Compound & System & Functional & Remark & log10 of the surface reaction rate constant relative to the adsorbed state, k in s⁻¹, T = 250 °C \\
\hline
a-SiO2 with a surface OH coverage of 4.1 per nm² & reaction BuNH2 → C4H10N* + H* (by N-H scission, opening one of the surface's Si-O bonds; BuNH2 = butylamine), 1.45 nm² supercell, gas pressure 10 Pa & transition-state theory on optB88-vdW//r²SCAN+rVV10 & r2SCAN+rVV10 missed its lab check on sticking probabilities; one patch of a glass that a learned potential made; the slab has a lower form; with estimated vibrations & -3.2 \\
a-Al2O3 with a surface OH coverage of 7.2 per nm² & reaction O-H* + Mo(PhEt)2 → O-Mo(PhEt)(PhEt·H)* (Mo(PhEt)2 = bis(ethylbenzene)molybdenum) at a full inhibitor layer of ethanol (bound by EtOH + OH* → C2H5O* + H2O; 5.4 per nm²), 1.11 nm² supercell, gas pressure 10 Pa & transition-state theory on HSE06-D3(BJ)//r²SCAN+rVV10 & not checked against measurements; a spectator ligand has slipped on or left its metal; crowded by its periodic images; from a constrained structure, not a true saddle; one patch of a glass that a learned potential made; the slab has a lower form; with estimated vibrations & -21.9 \\
amorphous HfO2 with 6.7 OH per nm², carrying the product of Ru(dmbd)(CO)3 → Ru(dmbd)(CO)2* + CO & reaction Ru(dmbd)(CO)2* + H2 → RuH(CO)2(dmbd·H)* (and then RuC8H12O2 leaves to the gas), 1.19 nm² cell, gas at 10 Pa & transition-state theory on ωB97M-V//r²SCAN+rVV10 & not checked against measurements; one patch of a glass that a learned potential made; the precursor's own reaction is doubtful; the saddle may be that of another motion & 3.6 \\
bare W(110) & reaction Mo(MeCp)(CO)2(NO) → Mo(MeCp)(CO)(NO)* + CO* (Mo(MeCp)(CO)2(NO) = dicarbonyl(methylcyclopentadienyl)(nitrosyl)molybdenum) at a full inhibitor layer of butanethiol (bound by BuSH → C4H9* + S* + ½ H2; 2.7 per nm²), 1.48 nm² cell, gas at 10 Pa & transition-state theory on rev-vdW-DF2//r²SCAN+rVV10 & not checked against measurements; from a constrained structure, not a true saddle; the inhibitors move aside, over an unknown barrier; the top may be a constrained point on the way into the layer; with estimated vibrations & -0.8 \\
amorphous Si3N4 with 4.3 NH2 and 4.3 NH per nm² & reaction [C5HF6O2]* + Ru(EtCp)2 → EtCp* + [C5HF6O2]Ru(EtCp) (Ru(EtCp)2 = bis(ethylcyclopentadienyl)ruthenium) at a full inhibitor layer of hexafluoroacetylacetone (enol) (bound by Hhfac + NH2* → C5HO2F6* + NH3; 1.7 per nm²), less one molecule per cell,, 1.16 nm² cell, gas at 10 Pa & transition-state theory on optB88-vdW//r²SCAN+rVV10 & not checked against measurements; from a constrained structure, not a true saddle; its edge-sharing tetrahedra may be unusually reactive; one patch of a glass that a learned potential made; the slab has a lower form; with estimated vibrations & -41.4 \\
bare Ru(0001) & reaction Hf(NMe2)4 → C8H23HfN4* + H* (by C-H scission; Hf(NMe2)4 = tetrakis(dimethylamido)hafnium) at a full inhibitor layer of butylamine (bound by BuNH2 → C4H10N* + ½ H2; 2.5 per nm²), 1.57 nm² cell, gas at 10 Pa & transition-state theory on rev-vdW-DF2//r²SCAN+rVV10 & not checked against measurements; with estimated vibrations & -1.1 \\
a-Ta2O5 with a surface OH coverage of 4.7 per nm² & reaction O-H* + Hf(MeCp)2Me(OMe) → O-Hf(MeCp)2Me* + MeOH (Hf(MeCp)2Me(OMe) = methoxo(methyl)bis(methylcyclopentadienyl)hafnium), 1.27 nm² supercell, gas pressure 10 Pa & transition-state theory on HSE06-D3(BJ)//r²SCAN+rVV10 & r2SCAN+rVV10 missed its lab check on sticking probabilities; one patch of a glass that a learned potential made; the adsorbed molecule has a nearly broken bond; the slab has a lower form; with estimated vibrations & 6.9 \\
Si(100)-(2×1), with one H on each dimer atom & reaction Si(nPr)(OMe)3 → Si(nPr)(OMe)2* + OMe* (opening one of the surface's Si-Si bonds; Si(nPr)(OMe)3 = trimethoxy(propyl)silane), 1.18 nm² cell, gas at 10 Pa & transition-state theory on optB88-vdW//r²SCAN+rVV10 & r2SCAN+rVV10 missed its lab check on sticking probabilities; with estimated vibrations & -6.5 \\
clean Cu(111) & reaction Et2S → C2H5S* + C2H5* (Et2S = diethyl sulfide), 0.88 nm² supercell, gas pressure 10 Pa & transition-state theory on optB88-vdW//r²SCAN+rVV10 & r2SCAN+rVV10 missed its lab check on sticking probabilities; a structure isn't fully relaxed; with estimated vibrations & 0.2 \\